| formula | space group | method | result |
|---|---|---|---|
| CaRhSb2 | R3m | r²SCAN+rVV10 | resistivity–mean free path product along the worst axis 43.5 ×10⁻¹⁶ Ω m² |
| LaYPdPt | Amm2, no. 38 | r2SCAN | resistivity–mean free path product along the worst axis 20.5 ×10⁻¹⁶ Ω m² |
| MgZn₄Ga₂ | P1̄, no. 2 | r2SCAN | resistivity–mean free path product along the worst axis 17.4 ×10⁻¹⁶ Ω m² |
| Mg₅HfRh₆ | Cmmm, no. 65 | r2SCAN | resistivity–mean free path product along the worst axis 13.3 ×10⁻¹⁶ Ω m² |
| NiPt₃Zn₄ | I4/mmm, no. 139 | r2SCAN | resistivity–mean free path product along the worst axis 14.2 ×10⁻¹⁶ Ω m² |
| Pd₂NiAl | I4/mmm, no. 139 | r2SCAN | resistivity–mean free path product along the worst axis 14.8 ×10⁻¹⁶ Ω m² |
| Sr₂Pt₃Al₄Ge | P4̄m2, no. 115 | r2SCAN | resistivity–mean free path product along the worst axis 60.2 ×10⁻¹⁶ Ω m² |
| YNiSiN | P4/nmm, no. 129 | r2SCAN | resistivity–mean free path product along the worst axis 24.8 ×10⁻¹⁶ Ω m² |
| MnSn₂S₄ | Imma, no. 74 | r2SCAN | resistivity–mean free path product along the worst axis 46.8 ×10⁻¹⁶ Ω m²; current spin polarization 36 % |
| Ni₅Pt₂Cu | I4/mmm, no. 139 | r2SCAN | resistivity–mean free path product along the worst axis 8.89 ×10⁻¹⁶ Ω m²; current spin polarization 39 % |
| LaNi₄Cu | Cmmm, no. 65 | r2SCAN | resistivity–mean free path product along the worst axis 19.0 ×10⁻¹⁶ Ω m²; current spin polarization 12 % |
| ZnGaSn2 | P4/mmm | r2SCAN | resistivity–mean free path product along the worst axis 7.56 ×10⁻¹⁶ Ω m² |
| Mg₂Pt₅Cu | I4/mmm, no. 139 | r2SCAN | resistivity–mean free path product along the worst axis 9.89 ×10⁻¹⁶ Ω m² |
| Y2FeB6 | Pbam | r2SCAN | resistivity–mean free path product along the worst axis 84.7 ×10⁻¹⁶ Ω m² |
| Zr5Zn2 | C2/c | r2SCAN | resistivity–mean free path product along the worst axis 39.8 ×10⁻¹⁶ Ω m² |
| La₆Bi₃Sb₂Se | C2/m, no. 12 | r²SCAN+rVV10 | resistivity–mean free path product along the worst axis 59.4 ×10⁻¹⁶ Ω m² |